DFT results

## solid Ti2(C6H15NSi)2(NMe2)4 (C6H15NSi has SMILES CC[Si]([N-2])(CC)CC), P21/c molecular crystal with 2 formula units in the primitive unit cell
rev-vdW-DF2 results
mean Ti-N bond length: 1.924 Å
mean bridged Ti-Ti distance: 2.798 Å
nearest C–H distance between neighboring molecules: 2.70 Å
shortest H···H contact between neighboring molecules: 2.23 Å
shortest C···C contact between neighboring molecules: 3.68 Å